Computed values

Q: What does DFT (PBEsol) give for LiNbCoAl (space group P-43m)?
A: The density of states within about 0.4 eV of the Fermi energy is 0.540 states/eV per atom and the configurational energy (F-43m ordering taken as zero) is 183.2 meV per atom.

Q: What does AM05 give for monoclinic Y5S6 (space group C2/m, #12) (+3.38% shear strain between [010] and [001])?
A: The density of states within about 0.4 eV of the Fermi energy is 0.356 states/eV per atom.

Q: What does WC give for tetragonal LaMn2GeSi (space group I4mm, #107) (no spin)?
A: The density of states within about 0.4 eV of the Fermi energy is 1.361 states/eV per atom.

Task: estimate the r2SCAN+rVV10 result for rhombohedral Cs4CrGeBr12 (space group R-3m, #166).
Answer: density of states within about 0.4 eV of the Fermi energy 0.910 states/eV per atom, spin polarization P close to the Fermi level 23.51 % and max. atomic spin moment m_s 2.580 Bohr magnetons

Q: What does r2SCAN meta-GGA give for orthorhombic ordered Nb3In0.25Al0.75 (space group Pmmm, #47) (-1.5% uniaxial strain along [010])?
A: The density of states within about 0.4 eV of the Fermi energy is 1.148 states/eV per atom, the elastic strain energy is 2.258 meV per atom and the σ (uniaxial, tension positive) is -2.356 GPa.

Q: What does r2SCAN meta-GGA give for cubic TiTa2Mo (space group Fm-3m, #225)?
A: The density of states within about 0.4 eV of the Fermi energy is 1.325 states/eV per atom.

Q: What does HSE06 hybrid DFT give for Lu3TiO (space group Pm-3m)?
A: The density of states within about 0.4 eV of the Fermi energy is 0.562 states/eV per atom, the spin polarization P close to the Fermi level is -34.32 % and the max. atomic spin moment m_s is 1.872 Bohr magnetons.

Task: estimate the HSE06 hybrid DFT result for tetragonal Hf4MoGa (space group P4/mcc, #124) (on the lattice of Hf4FeGa).
Answer: density of states within about 0.4 eV of the Fermi energy 0.775 states/eV per atom

Q: What does HSE06 hybrid DFT give for NbWCu2Al4 (space group C2)?
A: The density of states within about 0.4 eV of the Fermi energy is 0.383 states/eV per atom.

Q: What does r2SCAN meta-GGA give for tetragonal MgHfPtZn (space group P42/mmc, #131)?
A: The density of states within about 0.4 eV of the Fermi energy is 0.400 states/eV per atom.

Q: What does PBEsol+SOC give for orthorhombic AgCo5Al6 (space group Cmmm, #65)?
A: The density of states within about 0.4 eV of the Fermi energy is 0.509 states/eV per atom, the max. atomic spin moment m_s is 0.470 Bohr magnetons and the maximum absolute local orbital moment is 0.022 Bohr magnetons.

Task: estimate the rMS-RPBEl result for In2Au4SbBi (space group F222) (remark: doubtful).
Answer: density of states within about 0.4 eV of the Fermi energy 0.401 states/eV per atom

Task: estimate the vdW-DF2 result for Ni6CoSi7 (space group P4/mmm).
Answer: density of states within about 0.4 eV of the Fermi energy 0.370 states/eV per atom

Task: estimate the SCAN result for Bi2Sn3Sb6 (space group R3m).
Answer: density of states within about 0.4 eV of the Fermi energy 0.411 states/eV per atom

Task: estimate the HSE06 hybrid DFT result for monoclinic TiVRh (space group P2/c, #13).
Answer: density of states within about 0.4 eV of the Fermi energy 0.612 states/eV per atom

Task: estimate the DFT (PBEsol) result for cubic CuMn2O4 (space group Fd-3m, #227) (spins parallel).
Answer: density of states within about 0.4 eV of the Fermi energy 0.409 states/eV per atom, spin polarization P close to the Fermi level -84.07 % and max. atomic spin moment m_s 2.366 Bohr magnetons

Task: estimate the r2SCAN meta-GGA result for monoclinic Nb2CrMn3Ir6 (space group C2/m, #12) (remark: doubtful: it relaxed to a cell whose proportions differ from the given one's by over 8%).
Answer: density of states within about 0.4 eV of the Fermi energy 0.704 states/eV per atom, spin polarization P close to the Fermi level 30.98 % and max. atomic spin moment m_s 3.818 Bohr magnetons

Q: What does DFT-LDA give for Co6TiSi4 (space group P-6m2)?
A: The density of states within about 0.4 eV of the Fermi energy is 0.761 states/eV per atom.

Q: What does rMS-RPBEl give for orthorhombic La2Pt8P (space group Amm2, #38)?
A: The density of states within about 0.4 eV of the Fermi energy is 0.448 states/eV per atom.

Task: estimate the r2SCAN meta-GGA result for triclinic RuIrNi3Al5 (space group P-1, #2) (P-1 order with 67% unlike pairs).
Answer: density of states within about 0.4 eV of the Fermi energy 0.518 states/eV per atom and configurational energy (Cm ordering taken as zero) 1.234 meV per atom

Q: What does DFT-LDA give for tetragonal ZrTa2Fe3 (space group P4/mmm, #123) (spins alternating (100) planes)?
A: The density of states within about 0.4 eV of the Fermi energy is 1.050 states/eV per atom and the max. atomic spin moment m_s is 0.722 Bohr magnetons.

Q: What does vdW-DF-C09 give for BaSrIrO4 (space group I4mm) (remark: doubtful: the cells may be in different spin or electronic states, so their differences needn't come from the stated change)?
A: The density of states within about 0.4 eV of the Fermi energy is 0.467 states/eV per atom.

Task: estimate the MS-B86bl result for orthorhombic Hf4CO (space group Pmmm, #47).
Answer: density of states within about 0.4 eV of the Fermi energy 0.443 states/eV per atom

Q: What does DFT (PBEsol) give for hexagonal Mo3AlC2 (space group P63/mmc, #194)?
A: The density of states within about 0.4 eV of the Fermi energy is 0.703 states/eV per atom, the isotropic shear modulus μ (Hill approximation) is 113.0 GPa, the Young's modulus (Voigt–Reuss–Hill average) is 291.4 GPa, the elastic stiffness constant C11 is 374.1 GPa, the elastic stiffness constant C12 is 156.5 GPa and the elastic stiffness constant C13 is 159.7 GPa.

Q: What does DFT-LDA give for cubic AuSnBi (space group P-43m, #215) (remark: doubtful)?
A: The density of states within about 0.4 eV of the Fermi energy is 0.516 states/eV per atom.

Q: What does DFT-LDA give for tetragonal Hf4NiGa (space group P4/mcc, #124)?
A: The density of states within about 0.4 eV of the Fermi energy is 1.167 states/eV per atom.

Q: What does OFR2 give for rhombohedral TaWMoN3 (space group R3, #146) (-0.75% uniaxial strain along [0001])?
A: The density of states within about 0.4 eV of the Fermi energy is 0.425 states/eV per atom.

Task: estimate the rVV10 result for monoclinic Y3Sc3AsTe5 (space group Cm, #8).
Answer: density of states within about 0.4 eV of the Fermi energy 0.542 states/eV per atom

Q: What does HSE06 hybrid DFT give for rhombohedral Sn3Cu2AgS8 (space group R-3m, #166)?
A: The density of states within about 0.4 eV of the Fermi energy is 0.296 states/eV per atom.

Q: What does r2SCAN+rVV10 give for orthorhombic Ti2Co3NiAl10 (space group Amm2, #38) (+1.6% uniaxial strain along [010])?
A: The density of states within about 0.4 eV of the Fermi energy is 0.433 states/eV per atom.

Task: estimate the rev-vdW-DF2 result for trigonal Ta2Sn3S6Se4 (space group P3m1, #156) (at 1.5 GPa).
Answer: density of states within about 0.4 eV of the Fermi energy 0.278 states/eV per atom

Task: estimate the DFT-LDA result for 1T-TiSe2 (at 4 GPa, started as P-3c1) (remark: doubtful).
Answer: density of states within about 0.4 eV of the Fermi energy 0.342 states/eV per atom